Al₃Sc (space group Pm3̄m) (L12 structure, under a constant hydrostatic tension of 2 GPa, in tension along [100], other stresses relaxed, stress and strain counted from the hydrostatic state) was studied in RPBE (remark: past the first instability in r2SCAN), where its true stress σ at a tensile strain of 12.5% equals 11.0 GPa, its true stress σ at a tensile strain of 15% equals 11.7 GPa, its true stress σ at a tensile strain of 17.5% equals 12.3 GPa, its true stress σ at a tensile strain of 20% equals 13.1 GPa, its true stress σ at a tensile strain of 22.5% equals 13.7 GPa and its true stress σ at a tensile strain of 25% equals 14.1 GPa.
a Si dangling bond (backed by three N) with added Br near the interface of SiO2 on Si3N4 (6.8 Å into the amorphous Si3N4 from interface 1) was studied in TASK (remark: one site in one model; the glass itself may hold the carrier; a lower structure may be missing; the passivant doesn't stay bonded at the defect; the defect moves or rebonds away from this site; a nearby site is lower; a lower state of another sort isn't counted; its rebonding leaves an atom further out short of a bond; the same calculation in HSE06 missed its lab check), where its (+2/0) charge transition level above the VBM of amorphous Si₃N₄ equals 0.24 eV.